Simulation summary

When N on O's site next to S on O's site in monoclinic HfO2 (space group P21/c) (charge +1, at a 3-fold site of O, C1 symmetry, local vibrational mode: the only one) is calculated with r2SCAN (remark: may lie within the host's longitudinal optical band), the share of the mode's kinetic energy (on the defect's N) is 0.79 and the share of the mode's kinetic energy (on the defect's S) is 0.10.
We ran DD-r2SCAN on aluminum on a lattice site adjacent to a native carbon interstitial in carbon (space group Fd-3m) (in its lowest form at each charge) (remark: the spin is unsure) and found that its lowest principal value of the elastic dipole (positive if it expands the crystal) (charge -1, Fermi level at the valence band top) is 40.8 eV, its middle principal value of the elastic dipole (positive if it expands the crystal) (charge -1, Fermi level at the valence band top) is 46.6 eV and its highest principal value of the elastic dipole (positive if it expands the crystal) (charge -1, Fermi level at the valence band top) is 94.4 eV.